Calculated properties

the gas-phase protolysis Ti(N(CH3)2)3Cp + HI → Ti(N(CH3)2)2CpI + HN(CH3)2 was studied in transition-state theory with Eckart tunneling on PBE0-D3(BJ)//ωB97X-D3(BJ) (remark: the same calculation in ωB97M-V missed its lab check on rates; in ωB97M-V at 300 °C it's limited by collisions, so only an upper bound; overstated, as the saddle lies below the reactants), where its log10 of the high-pressure-limit rate constant (cm³ molecule⁻¹ s⁻¹) at 100 °C equals -9.6, its log10 of the high-pressure-limit rate constant (cm³ molecule⁻¹ s⁻¹) at 200 °C equals -9.6, its log10 of the high-pressure-limit rate constant (cm³ molecule⁻¹ s⁻¹) at 300 °C equals -9.5 and its log10 of the high-pressure-limit rate constant (cm³ molecule⁻¹ s⁻¹) at 400 °C equals -9.5. Be diffusion by exchange with a vacancy in CoSi2 in Fm-3m, No. 225 (occupying the Si lattice site, associated with a missing Si atom) was studied in PBEsol on r2SCAN geometries (remark: not checked against measurements), where its impurity–vacancy binding energy (positive if attractive) equals 0.04 eV. Within HSE06 ΔSCF on r2SCAN+rVV10 geometries, a C atom (bonded to 2 H, O and C; one of 4 alike) of intact adsorbed Si(OEt)4 on dried amorphous SiO2, with strained, exposed Si and 1.4 free OH per nm² (coverage 0.69 per nm²) (remark: not checked against measurements; one small patch, and a learned potential made the glass; the surface is metastable, as it has a lower form; at best metastable, as a reacted form is lower) is found to have a C 1s XPS binding-energy shift from gaseous TEOS C bonded to 2 H, O and C of 0.41 eV. cyclo[CH(CH3)CH2N(CH3)2SiO]* → SiN(CH2CH(CH3)(O))(CH3)2* on Ni(111) was studied in r2SCAN+rVV10//rev-vdW-DF2 (remark: the same calculation in rev-vdW-DF2 missed its lab check), where its barrier height from the adsorbed reactant to the transition state equals 1.17 eV. Within r²SCAN, an H-occupied O vacancy in amorphous In-La oxide with In:La = 5:1 (5 electron-trapping sites sampled, Fermi level at the CBM) (remark: a learned potential made the glass; not checked against measurements) is found to have a fraction of sites with thermodynamically stable charge state +1 of 100 %. Within r2SCAN+rVV10, hydroxylated α-Al2O3(1-102), with 4.1 terminal OH and 4.1 bridging OH per nm², after replacing 5.8 OH per nm² by Br (in-plane supercell area: 1.22 nm2) (remark: a rebuilt layer, which a real surface needn't reach; the starting surface has a lower form) is found to have a n_bb,broken per simulation cell of 1. The recoil ejection of W from the surface of initially bare W(110), then modified (added O: 1.2 per nm²) (kick along the outward normal to the W atom, which has 10 W-W and 1 W-O bonds to the surface and lies 1.16 Å below the highest atom, 0.85 nm² cell at 0 K, one trajectory after a recoil of 11.45 eV) was studied in r2SCAN molecular dynamics, where its instantaneous E_k of W in the surface-normal direction at 15.86 fs equals 10.01 eV, its instantaneous E_k of W in the surface-normal direction at 33.25 fs equals 8.18 eV, its instantaneous E_k of W in the surface-normal direction at 51.25 fs equals 6.70 eV, its instantaneous E_k of W in the surface-normal direction at 69.25 fs equals 5.14 eV, its instantaneous E_k of W in the surface-normal direction at 93.25 fs equals 3.64 eV and its instantaneous E_k of W in the surface-normal direction at 120.25 fs equals 2.40 eV. Within PBEsol on HSE06 geometries, Co_i in zinc blende Si0.5Ge0.5 (an ordered alloy, charge 0, spin 3/2, about Td symmetry, nucleus: Ge with 4 Si at 2.40 to 2.41 Å, 4.86 Å from the atom with the most spin, mean of 4 alike) (remark: not a gapped ground state in this method; the isotropic part lacks core polarization) is found to have an a_iso(⁷³Ge) of -7.99 MHz and a ⁷³Ge dipolar hyperfine constant T (A∥ = a_iso + 2T) of -0.12 MHz. Within rev-vdW-DF2, an ordered monolayer of the thiol C10H5F17S (R-SH → RS* + ½ H2, R = 1H,1H,2H,2H-perfluorodecyl) on pristine ZrN(100) (grafting density 3.18 molecules/nm², 2 per simulation cell) is found to have a tail gauche bond count of 0 per cell, an average number of bonds to the surface of 2 per molecule and an average S–Zr bond length (molecule–surface) of 2.74 Å. Within GGA-PBEsol, the band of the symmetric Si-Cl stretch of Cl bonded to Si (the 2nd highest in wavenumber of 3 such; one mode per cell) at the reacting site before the step O-Si(SiCl3)Cl2* + H2O → O-Si(SiCl3)Cl(OH)* + HCl (earlier: Si2Cl6 binds at O-H and loses Cl as HCl; SiCl3 = trichlorosilyl) on a-InGaZnO4 (6.9 OH/nm²) (slab model with a cell area of 1.2 nm²) (remark: not checked against measurements; one small patch, and a learned potential made the glass; rough, from few k-points) is found to have an in-plane IR intensity per cell (x + y) of 210 km/mol. lateral Bi transport along the coincidence interface of the (111) face of Cu with the Si-terminated (111) face of 3C-SiC (domain-matched at 13:9 surface unit cells, 13.9° twist, SiC carrying strains of -1.4% and -1.4%) was studied in RPBE (remark: the same calculation in r2SCAN missed its lab check; an idealized interface), where its migration energy of the substitutional bismuth–copper vacancy complex along [-101] equals 0.98 eV and its migration energy of the substitutional bismuth–copper vacancy complex along [1-21] equals 0.98 eV. Mg at the (11-23)[1-100] symmetric tilt grain boundary of hcp Ru (solute coverage of one atom per 0.83 nm²) was studied in r²SCAN (remark: not checked against measurements; the host has moments that may be an artifact), where its FS segregation energy with the solute in its most stable site on either fracture surface, substitutional site in bulk Ru as zero (negative = bound) equals -2.43 eV. formerly bare Cu2O(111) after exchanging 2.4 O per nm² for Cl at 2 Cl per O (in-plane supercell area: 1.24 nm2) was studied in r2SCAN+rVV10 (remark: a rebuilt layer, which a real surface needn't reach), where its shift of the vacuum level from the unmodified surface, relative to the potential deep in the slab equals 0.77 eV. Within r²SCAN, an O atom (neighbours Ga at 1.83 Å (which has 4 O), Zn at 1.89 Å (3 O), In at 2.11 Å (5 O); 3.67 Å from the defect) at an O vacancy (charge +2; the missing O was bonded to 1 In and 2 Zn; nearest metals Zn at 2.0 Å, Zn at 2.4 Å, In at 2.7 Å, Ga at 3.1 Å and Ga at 3.5 Å) in amorphous In-Ga-Zn oxide (In:Ga:Zn = 1:1:2) (remark: not checked against measurements; a learned potential made the glass; without the cell's charged background, about 0.2 eV higher per unit of positive charge; with the core hole its sign may differ) is found to have an initial-state O 1s core-level binding energy shift relative to the O average in the defect-free film of 0.28 eV and an initial-state chemical shift of the O 1s XPS binding energy from the same atom's defect-free value of -0.61 eV. Within optB88-vdW//rev-vdW-DF2, the reaction HfHCpCl2* → HfCpCl2* + H* on Hf/N-terminated HfN(100) (remark: this method puts whole depositions too far uphill) is found to have a reaction energy relative to isolated adsorbed species, without coadsorbate interactions of 0.72 eV. Within r2SCAN+rVV10, the reaction GeH3SiH3(g) → GeH3* + SiH3* (dissociative adsorption) at the two atoms of one dimer (bare Si and bare Si) on (001)-oriented Si with an otherwise H-saturated 2×1 surface reconstruction (computational cell spanning 2.36 nm^2) (remark: its k-points omit Γ, so the gap may be too wide) is found to have a vacuum-aligned highest occupied eigenvalue of the initial slab of -5.15 eV and an energy of the slab's lowest unoccupied state relative to the vacuum level before reaction of -3.98 eV. the Co(0001)/w-Al0.67Sc0.33N(0001)/Co(0001) junction in short circuit (film thickness 8 cation layers, ordered zigzag chains of the minor cation, hcp Co constrained to the film's in-plane lattice, abrupt junctions, one domain) was studied in RPBE on r2SCAN+rVV10 geometries (remark: the same calculation in r2SCAN+rVV10 missed its lab check; an electrode reconstructed; includes any change in the interface's bonding), where its change in electron Schottky barrier height on polarization reversal (P away from minus toward the electrode) equals -0.09 eV. Co_Ga in monoclinic Ga2O3 (4i Wyckoff site, 6 O neighbours, mean distance 2.00 Å) was studied in DD-RSH-CAM (remark: less sure for a partly filled d or f shell; the host's gap may be too wide; this method missed its lab check), where its charge-state transition level (1+/0) referenced to the VBM equals 1.54 eV, its charge-state transition level (1+/0) under the CBM equals 4.18 eV, its charge-state transition level (0/1−) referenced to the VBM equals 3.57 eV and its charge-state transition level (0/1−) under the CBM equals 2.15 eV. Within ωB97M-V/SMD//B3LYP-D4, Si-Si bond cleavage in Si(SiH3)F2-SiH3 (a cluster model of silicon) by HF2⁻ in aqueous solution (with 6 extra explicit water molecules and 1 M etchant, via an associative route) (remark: this method missed its lab check; rough, as its top isn't a saddle; B3LYP-D4 and ωB97M-V disagree, so the saddle may be misplaced) is found to have an electronic part (gas phase) of the Gibbs activation barrier at 25 °C of 50.6 kJ mol⁻¹, a continuum solvation component of the Gibbs free energy barrier at 25 °C of -65.5 kJ mol⁻¹, a ΔZPVE term in ΔG‡ (25 °C) of 3.0 kJ mol⁻¹, a thermal enthalpy contribution to the Gibbs free energy of activation at 25 °C of 1.7 kJ mol⁻¹ and an entropic contribution (−TΔS‡) to the Gibbs free energy of activation at 25 °C of 51.5 kJ mol⁻¹. Within LAK on r2SCAN geometries, an H atom (of a hydroxyl; nearest O at 0.971 and 2.26 Å; its O has Ga at 2.10 Å (which has 5 O), Zn at 2.14 Å (5 O), In at 2.19 Å (6 O)) at interstitial H (charge -1; as a hydroxyl; nearest metals Ga at 2.3 Å, Ga at 2.5 Å, Ga at 2.6 Å, Zn at 2.6 Å and In at 2.6 Å) in a-In–Ga–Zn–O with cation ratio In:Ga:Zn = 2:1:2 (remark: such values missed their lab check, which had only other elements; a learned potential made the glass; metals trap two of the electrons, and in HSE06 such forms are almost never as stable as charge +1; includes a lasting rearrangement of the glass) is found to have a C_Q (e²qQ/h) of ²H of 0.276 MHz and a η (EFG) of 0.03. Within r2SCAN-D4/SMD//B3LYP-D4 with no outer waters, the binding of C4H6O5 to aqueous [Ge(OH)5]⁻, giving [Ge(C4H4O5)(OH)3]⁻ with release of 2 H2O (ligand, in any protonation state: L-malate) (remark: not checked against measurements, and ωB97M-V/SMD's mean absolute error on binding constants is 9.3 log units) is found to have a log K at 25 °C of 11.8. Within HSE06 on r2SCAN+rVV10 geometries, 5-layer MoSe2 in the AbA CaC AbA BcB CaC stacking sequence (bottom-up stacking notation, uppercase anions) (remark: not checked against measurements) is found to have a calculated bandgap energy of 1.5 eV. gaseous Ni(CO)2(NCMe) (name: (acetonitrile)dicarbonylnickel) was studied in binary-encounter-Bethe (BEB) theory on G0W0 levels//ωB97X-D3(BJ) (remark: not checked against measurements), where its maximum total EI cross section equals 16.6 Å² and its electron ionization (EI) cross-section peak energy equals 96 eV. An O atom (bonded to 2 In and 2 Zn; 2.59 Å from the defect) at an O vacancy holding one H (charge -1; as H on metal; the missing O was bonded to 1 In and 3 Zn; nearest metals In at 1.5 Å, Zn at 1.8 Å, Zn at 1.9 Å, Zn at 2.2 Å and In at 3.3 Å) in amorphous In-Zn-O with In:Zn = 1:3 was studied in r²SCAN (remark: such values missed their lab check; a learned potential made the glass; it may ionize in a larger cell; metals trap two of the electrons, and in HSE06 such forms are almost never as stable as charge +1; the sign means little, as η is near 1), where its ¹⁷O quadrupole coupling constant (C_Q) equals -1.87 MHz and its η (EFG) equals 0.92. zinc substituted for silicon at the (011) twin boundary in MnP-structured NiSi (3.01 solutes per nm² of boundary) was studied in LAK + Landauer transport (remark: the same calculation in r2SCAN missed its lab check on pure metals' clean boundaries; the solute hardly binds there; the solute's site lies off the boundary plane; may not be converged), where its excess specific resistance relative to the clean boundary equals 1.04 fΩ m², its specific resistance equals 2.92 fΩ m², its mean reflection coefficient for electrons equals 62.0 % and its area-normalised Landauer conductance, G/A equals 0.2123 ×10¹⁵ S/m². Within DD-PBE0 on HSE06 geometries, Se on N's site in beta-Si3N4 in P63/m (charge -2, spin 1/2, on the N site with 3 Si at a mean 1.74 Å, about C1 symmetry) (remark: this charge is never the stable one) is found to have a sum of N atomic spin populations of 0.24 electrons, a sum of Se atomic spin populations of 0.14 electrons and a sum of Si atomic spin populations of 0.62 electrons. Within HSE, F on O's site next to F on O's site in rutile TiO2 in P42/mnm (charge +1, spin 1/2, about C1 symmetry, nucleus: O with 3 Ti at 1.88 to 2.03 Å, 2.03 Å from the atom with the most spin) (remark: this charge is never the stable one) is found to have a ¹⁷O principal hyperfine coupling constant (smallest in magnitude) of 0.79 MHz, a ¹⁷O principal hyperfine coupling constant (middle by magnitude) of 7.82 MHz, a largest-magnitude principal value of the ¹⁷O hyperfine tensor of 9.59 MHz and a core correction A_1c to the ¹⁷O Fermi-contact hyperfine coupling of -1.27 MHz. Within r2SCAN+rVV10 with HSE06 band edges, Ni_Cd in CdTe (remark: this method missed its lab check on levels) is found to have a zero-phonon transition energy for hole capture by the q = -1 defect of 1.16 eV, a lattice relaxation energy for hole capture by the -1 charge state of 0.15 eV, an average phonon energy ⟨ħω⟩ for hole trapping at a defect of charge -1 of 12 meV, a Huang–Rhys factor S (lower bound, hole capture, q = -1) of 12.6, a classical barrier for nonradiative hole capture in charge state -1 of 1.65 eV and a spectral width of the emission at T = 300 K (h⁺ capture, initial q = -1) of 0.21 eV. AsH3 adsorption on GaN(0001) covered by NH2 on 0.75 and NH3 on 0.25 of the top Ga atoms (molecularly adsorbed at 0.95 per nm²) was studied in r2SCAN+rVV10 (remark: the slab has an unscreened polarization field), where its shortest non-bonded adsorbate As to surface N distance equals 3.29 Å and its largest adsorption-induced change in As-H bond length equals 0.007 Å. Within r2SCAN with a full core hole, an O atom (of a hydroxyl; neighbours In at 2.21 Å (which has 5 O), In at 2.25 Å (6 O), In at 2.45 Å (6 O); H at 0.975 Å; 0.98 Å from the defect) at interstitial H (charge +1; as a hydroxyl; nearest metals In at 2.6 Å, In at 2.6 Å, In at 2.6 Å, In at 2.7 Å and Zn at 2.8 Å) in amorphous In-Zn-O with In:Zn = 2:1 (spectral broadening 1 eV, measured ZnO peak used as the energy calibration standard) (remark: such values missed their lab check; a learned potential made the glass; includes a lasting rearrangement of the glass) is found to have an onset energy of the oxygen K-edge NEXAFS spectrum at the 0.25 Mb level of 533.03 eV, an intensity-weighted mean energy of the O K-edge absorption (528–548 eV) of 539.19 eV, a location of the 1st of 3 maxima in the O K-edge absorption cross-section of 535.7 eV, an energy position of oxygen K-edge XANES peak 2 of 3 of 538.3 eV and a photon energy at the 3rd of 3 O K-edge absorption maxima of 546.1 eV. the reaction (CH3)2NNH2* → N(CH3)2* + NH2* on Mo(110) precovered with 2.3 (EtCp) per nm² (periodic surface cell of 1.75 square nanometres) was studied in r2SCAN+rVV10//rev-vdW-DF2 (remark: the same calculation in rev-vdW-DF2 missed its lab check on clean surfaces' barriers; any barrier to entering the layer is left out), where its E_TS − E(gas-phase reactant) equals -0.54 eV. Within PBEsol on HSE06 geometries, Ti_Hf in o-HfO2 in Pca21, No. 29 (charge +1, spin 1/2, about C1 symmetry, nucleus: Hf with 7 O at 2.09 to 2.23 Å, 2.13 Å from the atom with the most spin) (remark: a lower, rearranged state exists; the electron may be partly the host's own) is found to have a Voronoi spin population of the atom of -0.006 electrons.